At the ωB97M-V//ωB97X-D3(BJ) level, the gas-phase abstraction Mo((CH3)3CN)2Cl2 + CH3 → Mo(CH3C(CH2)(CH3)N)((CH3)3CN)Cl2 + CH4 (remark: this method missed its lab check on transition metals' reaction enthalpies; a species has a lower, rearranged form) shows an enthalpy of reaction at 298 K of -10.1 kJ mol⁻¹, a ΔG_rxn (100 °C, 1 bar) of -11.8 kJ mol⁻¹, a ΔG_rxn (200 °C, 1 bar) of -12.1 kJ mol⁻¹, a ΔG_rxn (300 °C, 1 bar) of -12.5 kJ mol⁻¹ and a ΔG_rxn (400 °C, 1 bar) of -12.8 kJ mol⁻¹.
At the CCSD(T)//ωB97X-D3(BJ) level, Sn(CH3)4 + SiCl2 → Sn(SiCl2CH3)(CH3)3 (insertion, gas phase) shows an enthalpy of reaction at 298 K of -190.6 kJ mol⁻¹.
At the r2SCAN-D4//ωB97X-D3(BJ) level, the gas-phase ligand exchange Ti(CH3)2Cp2 + AlCl3 → Ti(CH3)Cp2Cl + Al(CH3)Cl2 (remark: not checked against measurements) shows an enthalpy of reaction at 298 K of -51.3 kJ mol⁻¹.
According to ωB97M-V//ωB97X-D3(BJ), the gas-phase ligand exchange Mo(CH2CHCH2)Cp(CO)2 + SiH3N(CH3)2 → Mo(N(CH3)2)Cp(CO)2 + SiH3CH2CHCH2 (remark: not checked against measurements) has an enthalpy of reaction at 298 K of 93.4 kJ mol⁻¹, a ΔG_rxn (100 °C, 1 bar) of 86.2 kJ mol⁻¹, a ΔG_rxn (200 °C, 1 bar) of 84.5 kJ mol⁻¹, a ΔG_rxn (300 °C, 1 bar) of 83.0 kJ mol⁻¹ and a ΔG_rxn (400 °C, 1 bar) of 81.4 kJ mol⁻¹.
At the r2SCAN-D4//ωB97X-D3(BJ) level, the gas-phase oxidative addition Rh(EtCp) + GeH4 → RhH(EtCp)(GeH3) (remark: the same calculation in ωB97M-V missed its lab check on transition metals' reaction enthalpies; a species has a lower isomer) shows an enthalpy of reaction at 298 K of -206.6 kJ mol⁻¹.
According to ωB97M-V//ωB97X-D3(BJ), OsO4 + BCl3 → OsO3(BCl2O)Cl (addition, gas phase) (remark: not checked against measurements) has an enthalpy of reaction at 298 K of 27.1 kJ mol⁻¹, a ΔG_rxn (100 °C, 1 bar) of 80.3 kJ mol⁻¹, a ΔG_rxn (200 °C, 1 bar) of 95.6 kJ mol⁻¹, a ΔG_rxn (300 °C, 1 bar) of 110.9 kJ mol⁻¹ and a ΔG_rxn (400 °C, 1 bar) of 126.1 kJ mol⁻¹.
According to PBE0-D3(BJ)//ωB97X-D3(BJ), the protonolysis reaction RuCl4(g) + N2H4(g) → Ru(NH2NH)Cl3(g) + HCl(g) (remark: the same calculation in ωB97M-V missed its lab check on transition metals' reaction enthalpies; a ground state's spin is unsure) has an enthalpy of reaction at 298 K of -68.8 kJ mol⁻¹.
At the CCSD(T)//ωB97X-D3(BJ) level, the gas-phase abstraction RhF6 + SiCl3 → RhF5 + SiCl3F (remark: the same calculation in ωB97M-V missed its lab check on transition metals' reaction enthalpies) shows an enthalpy of reaction at 298 K of -481.1 kJ mol⁻¹.
At the ωB97M-V//ωB97X-D3(BJ) level, the gas-phase protolysis Ru(acac)3 + HCl → Ru(acac)2Cl + Hacac (Hacac: acetylacetone (enol), acac: acetylacetonate) (remark: this method missed its lab check on transition metals' reaction enthalpies) shows an enthalpy of reaction at 298 K of 82.4 kJ mol⁻¹, a ΔG_rxn (100 °C, 1 bar) of 60.2 kJ mol⁻¹, a ΔG_rxn (200 °C, 1 bar) of 53.9 kJ mol⁻¹, a ΔG_rxn (300 °C, 1 bar) of 47.7 kJ mol⁻¹ and a ΔG_rxn (400 °C, 1 bar) of 41.6 kJ mol⁻¹.
According to ωB97M-V//ωB97X-D3(BJ), the gas-phase protolysis Mo(CH2CHCH2)Cp(CO)2 + (CH3)2NNH2 → Mo(CH3N(CH3)NH)Cp(CO)2 + CH3CHCH2 (remark: this method missed its lab check on transition metals' reaction enthalpies) has an enthalpy of reaction at 298 K of 2.7 kJ mol⁻¹, a ΔG_rxn (100 °C, 1 bar) of 1.9 kJ mol⁻¹, a ΔG_rxn (200 °C, 1 bar) of 1.9 kJ mol⁻¹, a ΔG_rxn (300 °C, 1 bar) of 1.9 kJ mol⁻¹ and a ΔG_rxn (400 °C, 1 bar) of 2.0 kJ mol⁻¹.